{"formula": "aqueous oxidation of the Ge-Ge bond of GeH3-GeH3 (a cluster model of germanium) by H2O2 with HF", "case": "+3 explicit H2O, [preassociated etchant] = 1 M, one-step oxidation", "xc": "LC-ωPBE-D3(BJ)/SMD//B3LYP-D4", "remark": "this method missed its lab check; B3LYP-D4 and ωB97M-V disagree, so the saddle may be misplaced; ωB97M-V's barriers for Ge and SiGe are far above those from measured etch rates", "overall free-energy barrier ΔG‡ (25 °C, largest climb from the reactants or any earlier minimum) [kJ/mol]": 196.6, "log10 of the Eyring rate constant per bond (s⁻¹) at 25 °C and 1 M preassociated etchant": -21.7}
{"formula": "niobium disilicide", "sg": "P6222", "case": "free-standing 0.79 nm thick (10-10) film, [1-210] transport at 300 K, 11-atomic-layer slab with two Si-terminated surfaces, each cleaved 0.66 Å above the underlying Si layer", "xc": "PBEsol + non-self-consistent spin-orbit coupling on rescaled r2SCAN geometries", "remark": "not checked against measurements", "ballistic Landauer conductance per width [G₀/nm]": 2.35, "Sharvin conductance per unit cross section G_Sh/A [×10¹⁵ S/m²]": 0.233, "ratio of ballistic conductance per cross-sectional area to that of the bulk": 0.646, "conductivity relative to bulk at the same constant relaxation time": 0.420}
{"formula": "germanium", "sg": "Fd-3m", "case": "ordered alloy with In on 1 of 16 Ge sites, electrically neutral F-43m cell of Ge15In, shear loading along [11-2] on (111), fully relaxed apart from the imposed shear", "xc": "r2SCAN", "length of the most stretched Ge–Ge bond at 17.5% shear strain [Å]": 2.501, "length of the most stretched Ge–Ge bond at 21% shear strain [Å]": 2.514, "length of the most stretched Ge–Ge bond at 24.5% shear strain [Å]": 2.526, "length of the most stretched Ge–Ge bond at 25.9% shear strain [Å]": 2.531, "length of the most stretched Ge–Ge bond at 28% shear strain [Å]": 2.536, "length of the most stretched Ge–Ge bond at 31.5% shear strain [Å]": 2.546}
{"formula": "wurtzite GaN alloyed with In at 8.33% of the cation sites", "case": "(0001)-oriented film at +3% biaxial strain, single Ga44In4N48 special quasirandom structure, lowest unconstrained polarization-switching path found for 48 formula units", "xc": "HSE06 on r2SCAN+rVV10 geometries", "calculated energy band gap (at the transition state) [eV]": 2.5}